First-principles data

| formula | space group | case | theory | calculated band gap Eg [eV] |
|---|---|---|---|---|
| Mo6Al7 | R-3m, No. 166 | uniaxially strained by -1% along [0001] | HSE06 hybrid DFT | 0.00 |
| pentacopper silicide | C2/m, No. 12 | - | DFT (PBEsol) | 0.00 |
| MgSbSe2I | C2/m, No. 12 | - | DD-r2SCANH | 2.07 |
| La2Ni3ZnSb4 | P-4m2, No. 115 | - | SOGGA | 0.00 |
| Al2OTe2 | Imm2, No. 44 | - | HSE06 hybrid DFT | 3.25 |
| Sc3CP | Cmcm, No. 63 | - | HSE06 hybrid DFT | 0.00 |
| Mg2C | Fm-3m | -2.25% biaxial strain in the (001) plane, other dimensions held | DD-r2SCANH | 1.63 |
| SrMnP | P4/nmm, No. 129 | - | DFT (PBEsol) | 0.00 |